Within HSE06 hybrid DFT, hafnium-site strontium complexed with an interstitial copper atom in m-HfO2 (charge +2, spin 1/2, about C1 symmetry, nucleus: Hf with 7 O at 2.03 to 2.26 Å, 3.12 Å from the atom with the most spin) (remark: the isotropic part lacks core polarization) is found to have a principal ¹⁷⁷Hf hyperfine value (smallest in size) of -6.15 MHz, a principal ¹⁷⁷Hf hyperfine value (middle in size) of -6.23 MHz and a principal ¹⁷⁷Hf hyperfine value (largest in size) of -7.11 MHz.